Task: estimate the r²SCAN with spin–orbit coupling result for valence-band holes in lithiowodginite (LiTa3O8).
Answer: highest power factor normalised by the relaxation time at room temperature 8.4 ×10¹⁰ W/(m K² s), highest power factor normalised by the relaxation time at 600 K 15 ×10¹⁰ W/(m K² s) and highest power factor normalised by the relaxation time at 900 K 17 ×10¹⁰ W/(m K² s)

Q: What does r2SCAN give for Ag2MgSiS4 (I-4)?
A: The u_rms,∥c(Ag, 298 K) is 0.180 Å, the rms thermal displacement of Ag atoms normal to the c axis at 298 K is 0.174 Å, the u_rms,∥c(Mg, 298 K) is 0.123 Å, the rms thermal displacement of Mg atoms normal to the c axis at 298 K is 0.125 Å, the u_rms,∥c(Si, 298 K) is 0.101 Å and the rms thermal displacement of Si atoms normal to the c axis at 298 K is 0.099 Å.

Q: What does r2SCAN give for intermetallic TaPtAl (F-43m) (at 600 K)?
A: The frequency ω at which the normalized cumulative κ_L of 100 nm grains reaches 50% is 91 1/cm and the frequency ω at which the normalized cumulative κ_L of 100 nm grains reaches 90% is 137 1/cm.

Q: What does r²SCAN+U give for the nickel manganese oxide NiMn4O8 (C2/m) (at 600 K)?
A: The phonon thermal conductivity in the a direction inside one 100 nm grain is 2.2 W m-1 K-1, the b-axis lattice thermal conductivity of a single 100 nm grain is 9.4 W m-1 K-1 and the lattice thermal conductivity along the c axis within a single 100 nm grain is 3.2 W m-1 K-1.

Q: What does r2SCAN give for CaCu2SiS4 (I-42m) (remark: signs depend on the cell's orientation)?
A: The second-order nonlinear coefficient d14 is -5.24 pm/V.

Q: What does r²SCAN with spin–orbit coupling give for SnP2S6 (R3)?
A: The intrinsic σ/τ along the a axis at 900 K is 0.00090 ×10¹⁸ per Ω m s and the c-axis electrical conductivity per relaxation time σ/τ of the undoped material at 900 K is 0.00020 ×10¹⁸ per Ω m s.

Task: estimate the r²SCAN with spin–orbit coupling result for the titanium rhenium boride Ti2ReB2 (P4/mbm) (remark: The undoped crystal's own electrons and holes change the coefficient by 10 μV/K or more up to 10²¹ per cm³ at 300 K, up to 10²¹ at 600 K and up to 10²¹ at 900 K, and the second set's often at heavier doping and lower temperature too. Those values hang on the overlap, and on giving electrons and holes the same relaxation time. r2SCAN can close a real gap. HSE06 gives these bands no gap).
Answer: intrinsic σ/τ along the a axis at room temperature 180 ×10¹⁸ per Ω m s, intrinsic σ/τ along the a axis at 600 K 190 ×10¹⁸ per Ω m s, intrinsic σ/τ along the a axis at 900 K 190 ×10¹⁸ per Ω m s, c-axis electrical conductivity per relaxation time σ/τ of the undoped material at room temperature 520 ×10¹⁸ per Ω m s, c-axis electrical conductivity per relaxation time σ/τ of the undoped material at 600 K 530 ×10¹⁸ per Ω m s and c-axis electrical conductivity per relaxation time σ/τ of the undoped material at 900 K 540 ×10¹⁸ per Ω m s

Task: estimate the r2SCAN result for the copper ruthenium oxide CuRu3O12 (R3c).
Answer: net magnetization 0.1 Bohr magnetons per atom

Q: What does HSE06 give for the lanthanum nickel oxide La2Ni2O5 (C2/c)?
A: The high-frequency relative permittivity is 4.98, the optical refractive index is 2.23, the birefringence magnitude is 0.065, the sub-gap reflectivity R is 0.145 and the electronic polarizability volume is 15.6 Å³ per formula unit.

Task: estimate the r²SCAN and r²SCAN+rVV10 result for the cesium silver bromide CsAgBr2 (Cmcm).
Answer: high-frequency relative permittivity 3.48, vibrational part of the static dielectric constant 4.23, optical refractive index 1.87, birefringence magnitude 0.038, sub-gap reflectivity R 0.091 and electronic polarizability volume 14.3 Å³ per formula unit

Q: What does r2SCAN give for the zirconium nitride Zr4N3 (C2/m)?
A: The rms atomic displacement of zirconium per Cartesian direction at 0 K is 0.032 Å and the rms atomic displacement of nitrogen per Cartesian direction at 0 K is 0.052 Å.

Task: estimate the r²SCAN with spin–orbit coupling result for valence-band holes in bismuth magnesium hafnium oxide Bi2MgHfO6 (R3).
Answer: Seebeck coefficient at room temperature and a carrier concentration of 1e+18 cm⁻³ 796 uV/K, Seebeck coefficient at room temperature and a carrier concentration of 1e+19 cm⁻³ 598 uV/K, Seebeck coefficient at room temperature and a carrier concentration of 1e+20 cm⁻³ 400 uV/K and Seebeck coefficient at room temperature and a carrier concentration of 1e+21 cm⁻³ 205 uV/K

Task: estimate the HSE06 with spin–orbit coupling result for electron carriers in Zn2GeSiN4 (I-42m).
Answer: Seebeck coefficient at 600 K and a carrier concentration of 1e+18 cm⁻³ -422 uV/K, Seebeck coefficient at 600 K and a carrier concentration of 1e+19 cm⁻³ -230 uV/K and Seebeck coefficient at 600 K and a carrier concentration of 1e+20 cm⁻³ -80 uV/K

Q: What does r²SCAN+rVV10 give for the copper cadmium aluminum telluride CuCdAlTe3 (Cm) (at 300 K)?
A: The lattice thermal conductivity along the a axis is 5.0 W m-1 K-1, the phonon thermal conductivity along b is 6.3 W m-1 K-1 and the c-axis lattice thermal conductivity is 5.3 W m-1 K-1.

Q: What does HSE06 with spin–orbit coupling give for CaIn2 (P63/mmc)?
A: The intrinsic σ/τ along the a axis at room temperature is 110 ×10¹⁸ per Ω m s, the intrinsic σ/τ along the a axis at 600 K is 120 ×10¹⁸ per Ω m s, the intrinsic σ/τ along the a axis at 900 K is 120 ×10¹⁸ per Ω m s, the c-axis electrical conductivity per relaxation time σ/τ of the undoped material at room temperature is 53 ×10¹⁸ per Ω m s, the c-axis electrical conductivity per relaxation time σ/τ of the undoped material at 600 K is 55 ×10¹⁸ per Ω m s and the c-axis electrical conductivity per relaxation time σ/τ of the undoped material at 900 K is 58 ×10¹⁸ per Ω m s.

Q: What does r²SCAN+rVV10 give for Mg2CdSeS2 (Cmc21)?
A: The rms atomic displacement of magnesium per Cartesian direction at 298 K is 0.120 Å, the rms atomic displacement of cadmium per Cartesian direction at 298 K is 0.133 Å, the rms atomic displacement of selenium per Cartesian direction at 298 K is 0.117 Å and the rms atomic displacement of sulfur per Cartesian direction at 298 K is 0.113 Å.

Task: estimate the r²SCAN with spin–orbit coupling result for β-KBiS2 (remark: The undoped crystal's own electrons and holes change the coefficient by 10 μV/K or more up to 10¹⁸ per cm³ at 900 K, and the second set's often at heavier doping and lower temperature too. Those values hang on the gap, and on giving electrons and holes the same relaxation time. r2SCAN usually makes a gap too narrow. HSE06 gives these bands a gap of 1.54 eV).
Answer: intrinsic σ/τ along the a axis at 900 K 0.017 ×10¹⁸ per Ω m s and c-axis electrical conductivity per relaxation time σ/τ of the undoped material at 900 K 0.00098 ×10¹⁸ per Ω m s

Q: What does r²SCAN+rVV10 give for Ba12FeSi3S20 (Pm)?
A: The rms atomic displacement of barium per Cartesian direction at 298 K is 0.106 Å, the rms atomic displacement of iron per Cartesian direction at 298 K is 0.094 Å, the rms atomic displacement of silicon per Cartesian direction at 298 K is 0.089 Å and the rms atomic displacement of sulfur per Cartesian direction at 298 K is 0.112 Å.

Task: estimate the r²SCAN with spin–orbit coupling result for electron carriers in YAG (Y3Al5O12) (Ia-3d).
Answer: Seebeck coefficient at 600 K and a carrier concentration of 1e+18 cm⁻³ -597 uV/K, Seebeck coefficient at 600 K and a carrier concentration of 1e+19 cm⁻³ -400 uV/K, Seebeck coefficient at 600 K and a carrier concentration of 1e+20 cm⁻³ -210 uV/K and Seebeck coefficient at 600 K and a carrier concentration of 1e+21 cm⁻³ -52 uV/K

Q: What does r2SCAN give for RbH3P2O6 (P-1)?
A: The average on-site IFC (Rb) is 24 N/m, the average on-site IFC (H) is 155 N/m, the average on-site IFC (P) is 934 N/m and the average on-site IFC (O) is 382 N/m.

Q: What does HSE06 give for SiH (P-3m1)?
A: The high-frequency relative permittivity is 5.58, the optical refractive index is 2.36, the birefringence magnitude is 0.783, the sub-gap reflectivity R is 0.164 and the electronic polarizability volume is 4.67 Å³ per formula unit.

Task: estimate the r2SCAN result for the lanthanum beryllium oxide La2Be2O5 (C2/c) (at 300 K).
Answer: lattice thermal conductivity along the a axis 3.0 W m-1 K-1, phonon thermal conductivity along b 2.4 W m-1 K-1 and c-axis lattice thermal conductivity 2.8 W m-1 K-1
Measurements on it find a thermal conductivity of 5 W/(m K) (laser rod material).

Q: What does HSE06 with spin–orbit coupling give for holes in Mg2OS (Pmmn)?
A: The Seebeck coefficient at 600 K and a carrier concentration of 1e+18 cm⁻³ is 673 uV/K, the Seebeck coefficient at 600 K and a carrier concentration of 1e+19 cm⁻³ is 474 uV/K, the Seebeck coefficient at 600 K and a carrier concentration of 1e+20 cm⁻³ is 276 uV/K and the Seebeck coefficient at 600 K and a carrier concentration of 1e+21 cm⁻³ is 88 uV/K.

Task: estimate the r²SCAN+rVV10 result for NH4TcO4 (I41/a).
Answer: nitrogen phonon band centre 639 1/cm, hydrogen phonon band centre 1724 1/cm, technetium phonon band centre 288 1/cm and oxygen phonon band centre 431 1/cm